Calculated properties

When one impact of a neutral 25 eV F atom on bare m-HfO2(-111) surface (normal incidence, impact line 0.80 Å from an O atom 1.2 Å below the top and 1.59 Å from a Hf atom 1.2 Å below the top, slab at 0 K) is calculated with r²SCAN+rVV10 on r²SCAN geometries (remark: not checked against measurements; one trajectory, not a mean), the long-term energy change, relaxed F-bearing slab and sputtered species at rest, relative to the intact slab plus the free F projectile is -1.53 eV.

We ran RPBE on r²SCAN geometries on one impact of a neutral 25 eV Xe atom on Si(100)-(2×1) surface with all dimers doubly occupied by Cl (one per dimer atom) (0° incidence, line of flight 1.91 Å from Si located 1.2 Å under the top and 0.14 Å from Si located 2.5 Å under the top, surface temperature 0 K) (remark: not checked against measurements; not converged with the k-mesh; a longer run might end differently; one trajectory, not a mean) and found that its long-term energy change, relaxed Xe-bearing slab and sputtered species at rest, relative to the intact slab plus the free Xe projectile is 8.19 eV.